Computed values

r²SCAN predicts that K2HgAs2 (space group Pbcn) has a formation energy of -0.41 eV/atom. GGA-PBE gives ZrGa2 (space group Cmmm) a formation energy of -0.57 eV/atom. r²SCAN+rVV10 gives Ca2Sb (space group I4/mmm) a formation energy of -1.07 eV/atom. GGA-PBE gives Ni3Ta2S8 (space group Fmmm) a formation energy of -0.71 eV/atom. r²SCAN predicts that ScCrIr2B2 (space group Cmmm) has a formation energy of -0.56 eV/atom. r²SCAN+rVV10 gives CsIO2 (space group Amm2) a formation energy of -0.94 eV/atom. r²SCAN predicts that PbScO2F (space group Imma) has a formation energy of -2.90 eV/atom. r²SCAN+rVV10 gives PbYCl5 (space group P21/c) a formation energy of -2.17 eV/atom.